Computed values

DFT (r2SCAN) gives NaLaZr<sub>2</sub>O<sub>6</sub> (space group P4/mmm, no. 123) (remark: doubtful) a CBM effective mass of 0.62 mₑ. DFT-PBE predicts that beta-silicon carbide ((111) in-plane biaxial strain of +3%, no out-of-plane cell relaxation) has a CBM effective mass of 0.30 mₑ. In the lab, unstrained SiC (zincblende, F-43m) shows an electron mass of 0.31 m_e. PBE+D3(BJ) gives Al4TeSe2S (space group P3m1) a CBM effective mass of 0.46 mₑ. PBE+D3(BJ) predicts that TiBr4 (space group C2/c) (-1.2% biaxial strain in the (001) plane) has a CBM effective mass of 3.68 mₑ. DFT-PBE gives Si<sub>3</sub>GeAs<sub>4</sub>SeO (space group P1, no. 1) a CBM effective mass of 0.47 mₑ. DFT-PBE gives Li<sub>2</sub>TaNbO<sub>6</sub> (space group P4/m, no. 83) a CBM effective mass of 0.46 mₑ. DFT-PBEsol gives BaSrZr<sub>2</sub>O<sub>6</sub> (space group Pmm2, no. 25) (-2% uniaxial deformation along [100]) a CBM effective mass of 0.76 mₑ. DFT (r2SCAN) gives SnHfO2S (space group P4/mmm) (at 2 GPa) a CBM effective mass of 0.14 mₑ. GFN1-xTB (tight binding) gives GeSi<sub>11</sub> (space group P-4m2, no. 115) (remark: doubtful) a CBM effective mass of 0.36 mₑ. DFT-PBE predicts that YAl<sub>3</sub>N<sub>4</sub> (space group Pm-3m, no. 221) has a CBM effective mass of 0.32 mₑ. PBE+D3 predicts that Ga<sub>4</sub>TeSe<sub>2</sub>S (space group P3m1, no. 156) has a CBM effective mass of 0.11 mₑ. WC gives cubic perovskite yttrium orthoaluminate a CBM effective mass of 0.46 mₑ. GLLB-SC gives AlNO4 (space group P3121) (+4.5% shear strain between [0001] and [1-100]) a CBM effective mass of 0.66 mₑ. DFT (r2SCAN) gives YSc<sub>2</sub>N<sub>3</sub> (space group C2/m, no. 12) (remark: doubtful) a CBM effective mass of 0.23 mₑ. r2SCAN+rVV10 predicts that WCr<sub>3</sub>O<sub>12</sub> (space group Pm, no. 6) has a CBM effective mass of 1.87 mₑ. DFT-PBEsol gives LiAgTaNbO<sub>6</sub> (space group R3, no. 146) (keeping the NaLiTaNbO<sub>6</sub> lattice) a CBM effective mass of 1.37 mₑ.